Simulation summary

Crystal & Method & E$_v$(NaBiO$_3$) - E$_v$(MoS$_2$) [eV] & E$_c$(NaBiO$_3$) - E$_c$(MoS$_2$) [eV] \\
\hline
R-3 NaBiO3(0001) on P63/mmc MoS2(0001) & r2SCAN+rVV10 with HSE06 band edges & -1.58 & -0.396 \\